First-principles data

crystal  symmetry  system  method  result  expt.
Hg3PCl3  P-3m1  -  Pollmann-Büttner model on r2SCAN+rVV10, with the ions' screening  binding energy of the direct exciton with the ions' screening 0.0389 eV; radius of the direct exciton with the ions' screening 14.6 Å  -
Sr3SnS  Pnma  -  r2SCAN+rVV10  density 3.92 g/cm³; energy above competing phases 54 meV/atom; cohesive energy 3.88 eV/atom  -
lithium indium oxide  R-3m  -  HSE  magnetic moment 0.00 μB per atom  -
ZrTcP  P-62m  -  r²SCAN  magnetic moment 0.00 μB per atom  -
ZrOSe  Pnma  -  DD-r2SCANH with spin-orbit coupling  excess of the least direct gap over the band gap by DD-r2SCANH 0.31 eV  -
alpha-Mg3Bi2  P-3m1  -  HSE  calculated least direct gap 0.37 eV  -
Li4CuSbO5  C2/m  -  HSE  calculated least direct gap 4.07 eV  -
silver tungsten sulfide  I-42m  -  rev-vdW-DF2  calculated band gap 1.31 eV  -
La2SeF4  R-3m  -  r²SCAN  electronic permittivity by r2SCAN 4.09  -
LiBiSe2  R-3m  -  r2SCAN+rVV10  lowest optical vibration 58 cm⁻¹; highest vibration at Γ, with the longitudinal shift 300 cm⁻¹; frequency of Li in step with its own copies 203 cm⁻¹  -
MgPt2Al2  P-3m1  wavelength: 633, thickness: 10  GGA-PBEsol  mean absorption of a small sphere in water from 400 to 700 nm 18.7 μm² per μm³; mean absorption of a small sphere in water from 700 to 1350 nm 7.0 μm² per μm³; mean ε2 of the transitions between bands from 800 to 2500 nm 14.6  -
RhVO4  Cmcm  -  r²SCAN  density 5.02 g/cm³; energy above competing phases -41 meV/atom; cohesive energy 5.44 eV/atom  -
YScSe2  R-3m  -  LDA  repulsion by spin fluctuations μₛ 0.15  -
Sb2SiO5  C2/c  -  r2SCAN+rVV10  formation energy -2.03 eV per atom  -
copper iron sulfide  P-4m2  -  r2SCAN+rVV10  density 4.29 g/cm³; cohesive energy 4.33 eV/atom  CuFeS2 (phase not stated): density = 4.2 g/cm³ (tetragonal)
Pb2SbCl  R-3m  -  r2SCAN+rVV10  formation energy -0.56 eV per atom  -